Fe substituting for Al (next to 6 Al, 2 Cu, 4 Ni and 2 Pt) in PtNi$_2$Cu$_3$Al$_6$ (Fmm2) (1 in 12) was studied in DFT (r2SCAN), where its cell length a equals 5.910 Å, its b lattice parameter equals 5.917 Å, its c equals 17.49 Å, its average of the 14 shortest interatomic distances from the doping site equals 2.717 Å and its atomic volume change ΔΩ/Ω$_0$ equals -0.254 %.